First-principles data

With r2SCAN+rVV10 shifted to the HSE06 gap, we obtain for monoclinic AsP3 [Cm] a refractive index extrapolated to infinite wavelength of 3.08, an electronic contribution to the dielectric constant of 9.47, a RI at 589 nm of 3.49, an optical birefringence (λ → ∞) of 0.623, a birefringence at 589 nm of 0.731 and a direct absorption edge (α = 1 μm⁻¹) of 2.27 eV.
With DFT-r2SCAN, we obtain for orthorhombic La5Ga2P [Pnma] a net magnetization of 0.00 μB per atom.
With r2SCAN+SOC, we obtain for cubic In3AlAs4 [P-43m] an energy separation between the VBM and the split-off band of 0.32 eV, a valence-band spin splitting Δv of 0.00 meV and a conduction-band spin splitting of 0.00 meV.
With r2SCAN+rVV10 shifted to the HSE06 gap, we obtain for trigonal BaAlPbH [P3m1] a theoretical absorption onset relative to the band gap of 0.05 eV, a direct absorption edge (α = 10 μm⁻¹) of 1.55 eV, a 589 nm absorption coefficient due to k-conserving transitions of 29 per μm and an ideal PCE at 0.5 μm absorber thickness (direct transitions only) of 25.4 %.
With DFT-r2SCAN, we obtain for cubic AgCo2Te4 [Fd-3m] a mean atomic volume of 23.5 Å3/atom.
Calculations on pyrochlore Hg2Ni2OF6 with r2SCAN+U shifted to the HSE06 gap yield a refractive index extrapolated to infinite wavelength of 1.83, an electronic contribution to the dielectric constant of 3.33, a RI at 589 nm of 1.88, a direct absorption edge (α = 1 μm⁻¹) of 3.38 eV, a theoretical absorption onset relative to the band gap of 1.27 eV and a direct absorption edge (α = 10 μm⁻¹) of 4.38 eV.
With r2SCAN+U shifted to the HSE06 gap, we obtain for MgVAs2O7 [P21/c] a refractive index at 589 nm in a direction 5° from the a axis of 1.88, a refractive index at 589 nm for light polarized nearly perpendicular to the ab plane of 1.94 and a real part of the refractive index for E ∥ b at 589 nm of 1.96.
With DFT-r2SCAN, we obtain for tetragonal Ac2CuGaO6 [P4/mmm] a net magnetization of 0.00 μB per atom.
With DFT-r2SCAN, we obtain for orthorhombic TiCo6Al5 [Cmmm] a partial DOS of Ti 3d states at EF per eV and Ti atom of 0.29, a partial DOS of Co 3d states at EF per eV and Co atom of 0.28 and a partial DOS of Al 3p states at EF per eV and Al atom of 0.12.
With r2SCAN+rVV10, we obtain for S2BrCl [P1] a distance between nearest sulfur atoms of 1.93 Å, a dNN(S–Cl) of 2.09 Å and a dNN(S–Br) of 2.26 Å.
Calculations on CaY5Pd6 [Immm] with DFT-r2SCAN yield a mean atomic volume of 21.5 Å3/atom.
With DFT-r2SCAN, we obtain for hexagonal CaInGa [P-6m2] a reflectance at 450 nm of 64 %, a reflectance at 550 nm of 69 %, a reflectance at 633 nm of 68 % and a reflectance at 650 nm of 66 %.